DFT results

Compound; Symmetry; Functional; Remark; Average DOS within approximately ±0.2 eV of the Fermi level [states/eV per atom]
Ti2RhNiSb2; R3m, rhombohedral; DFT-LDA; -; 0.947
Ca3Pd4Sn2; C2/m; HISS; doubtful; 0.334